Simulation summary

monoclinic HfO2, S substitutional on O (SO), q = +1, S = 1/2, 3-fold coordinated O site with a mean Hf–O distance of 2.08 Å, approximate C1 symmetry; PBEsol on HSE06 geometries (remark: this charge is never the stable one); total net spin on hafnium atoms: 0.04 electrons; total net spin on oxygen atoms: 0.47 electrons; total net spin on sulfur atoms: 0.49 electrons
HfZrO4 in Pc, vacancy of Hf next to a vacancy of O, polar orthorhombic phase, Hf and Zr in alternate (001) planes, charge -3, spin 1/2, on the O site with 2 Hf and 1 Zr at a mean 2.11 Å, about C1 symmetry; DD-PBE0 on HSE06 geometries; total net spin on hafnium atoms: 0.21 electrons; total net spin on oxygen atoms: 0.34 electrons; total net spin on zirconium atoms: 0.44 electrons
HfSiO4 in I41/amd, vacancy of O next to a vacancy of O, charge +1, spin 1/2, about C2v symmetry; HSE; total net spin on hafnium atoms: 0.30 electrons; total net spin on oxygen atoms: 0.28 electrons; total net spin on silicon atoms: 0.41 electrons